germanium, phosphorus–phosphorus complex (P_{Ge}–P_{Ge}), net spin moment: 1 μB for charge +1, 0 μB for charge 0 | HISS (remark: the pair isn't bound at some charges; such values missed their lab check) | vertical photoluminescence energy for electron capture at charge +1 0.35 eV | vertical photoionization energy for electron emission from charge state 0 0.77 eV | Eem for hole capture at q = 0 (vertical, if radiative) 0.29 eV | vertical absorption energy for exciting a valence band electron to the defect at charge +1 0.71 eV
the aqueous oxidation of the Ge-Ge bond of GeH2(OH)-GeH3 (a cluster model of germanium) by H2O2 with F⁻, 3 further explicit waters, etchant at 1 mol/L, its parts already together, one-step oxidation | PBE0-D3(BJ)/SMD//B3LYP-D4 (remark: this method missed its lab check; ωB97M-V's barriers for Ge and SiGe are far above those from measured etch rates) | activation free energy at 25 °C (largest rise from the reactants or any earlier minimum) 116.7 kJ/mol | log10 of the Eyring rate constant per bond (s⁻¹) at 25 °C and 1 M preassociated etchant -7.6
tungsten disilicide (I4/mmm), tungsten interstitial | DFT (r2SCAN) (remark: this method missed its lab check on diffusion in compounds; its lowest form is W on Si's site plus Si interstitial; a lower path may exist; may not be converged with the cell's size) | basal-plane diffusion activation energy Q, E_f + Em, stoichiometric composition at 300 °C 11.42 eV | activation energy for diffusion along c (formation + migration), stoichiometric crystal at 300 °C 12.84 eV
ordered Mg0.75Cd0.25Te (P-43m), magnesium-site germanium, chemically ordered alloy, elemental reservoirs (Δμi = 0 for all species) | r2SCAN+rVV10 with HSE06 band edges (remark: not checked against measurements) | formation energy (EF = Eg/2) 2.88 eV | favoured charge state with the Fermi energy at the middle of the band gap 0.00 e
a-InGaZnO (In:Ga:Zn = 1:4:1), O atom (bonded to 3 Ga; 3.65 Å from the defect) (the higher in coupling of 2 such) at an O vacancy holding two H (charge +2; as one H on metal and a hydroxyl; the missing O was bonded to 2 Ga and 1 Zn; nearest metals Ga at 1.9 Å, Ga at 2.2 Å, Zn at 2.6 Å, Ga at 3.0 Å and Ga at 3.6 Å) | DFT (r2SCAN) (remark: such values missed their lab check; a learned potential made the glass) | ¹⁷O quadrupole coupling constant (C_Q) 6.21 MHz | quadrupolar asymmetry parameter ηQ 0.26
reaction Ir(MeCp)(chd)* → Ir(cyclo[C(CH2)CHCHCHCH])(chd)* + H* on Ir(211) precovered with 5.5 H per nm², 1.82 nm² cell, chd: 1,3-cyclohexadiene | rev-vdW-DF2 (remark: this method missed its lab check on clean surfaces' barriers; an adsorbate's ring lies on the surface, and has nearly left its metal) | activation energy from the adsorbed reactant 0.58 eV
amorphous SiBCN with 8% H (modelled as Si28B24N54C8H10), reaction B-N + CH3OH → B-OCH3 + H-N of one molecule with one B-N bond, at one 1.51 Å bond picked as typical, with the attacked B bonded to 2 N and 1 C, and the leaving N to 1 B and 2 Si at angles of 124° and 140° to the bond | r2SCAN+rVV10 (remark: this method missed its lab check on reaction energies; the glass is a bond-switching model; this glass's gap and easiest reactions may be those of defects; the attacked bond doesn't fully break) | reaction free energy (25 °C, 1 bar of each gas) 0.73 eV | reaction free energy (400 °C, 1 bar of each gas) 1.52 eV | reaction free energy (900 °C, 1 bar of each gas) 2.53 eV
cubic diamond (carbon), sulfur–hydrogen complex (S_{C}–H_{i}), net spin moment: 1 μB for charge 0, 0 μB for charge -1 | HISS | total mass-weighted distortion ΔQ (0/-1) 0.81 amu^½ Å | ΔR_max between charge states 0 and -1 0.12 angstrom
low-density non-crystalline InGaZnO4 (mass density 4.75 g/cm³), H atom (neighbours Ga at 1.56 Å (which has 3 O); nearest O at 2.77 and 2.97 Å) at an O vacancy holding one H (charge 0; as H on metal; the missing O was bonded to 1 Ga and 2 Zn; nearest metals Ga at 1.7 Å, Zn at 2.8 Å, Zn at 2.8 Å, In at 3.0 Å and In at 3.6 Å) | HSE06 on r2SCAN geometries (remark: a learned potential made the glass; this form is never the stable one in HSE06) | spin-up minus spin-down s-electron count in the atomic PAW sphere 0.003 electrons
beta-silicon carbide, carbon-site fluorine, charge state +2, 1 unpaired electron, free-carrier scattering neglected, defect concentration 1 × 10²⁰ cm⁻³, T = 300 K, RTA | r2SCAN + T-matrix and Boltzmann transport (remark: this method missed its lab check on dopants that give free carriers; the defect's scattering is probably a little low; leaves out scattering by the defect's spin or reorientation; may not be converged in the phonon mesh; rough, as an atom is too loosely held to be harmonic) | 50% accumulation frequency of the lattice thermal conductivity 4.7 THz | phonon mean free path (MFP) at which cumulative κ reaches 50% of the total 210 nm
amorphous oxide of In and Ga in the atomic ratio 1:5, Ga atom (bonded to 5 O; 2.39 Å from the defect) at interstitial H (charge +1; as a hydroxyl; nearest metals Ga at 2.4 Å, Ga at 2.5 Å, Ga at 2.9 Å, In at 3.0 Å and Ga at 3.1 Å) | DFT (r2SCAN) (remark: not checked against measurements; a learned potential made the glass; includes a lasting rearrangement of the glass; without the cell's charged background, about 0.2 eV higher per unit of positive charge; with the core hole its sign may differ) | initial-state Ga 1s core-level shift (CLS) from the mean Ga binding energy in the defect-free film 0.00 eV | Ga 1s BE shift (initial state only, same atom, defective minus pristine) 0.06 eV
interstitial N atom in the vicinity of the a-HfO2/a-InGaZn4O7 interface, 0.6 Å into the amorphous HfO2 from interface 2, bonded to 3 O at charge +5, bonded to 1 Hf + 1 In + 1 O + 1 Zn at charge -1 | hybrid DFT (HSE06) (remark: one site in one model; a metastable level; includes a wider rearrangement of the stack; the defect moves or rebonds away from this site; not converged with the cell's size; this method missed its lab check; includes rebonding) | vertical defect level above the valence band edge of amorphous InGaZn4O7, charge state -1 to 0 0.92 eV | lattice relaxation energy following the vertical -1 → 0 transition 1.52 eV | mass-weighted distortion ΔQ (0/-1) 23.5 amu^½ Å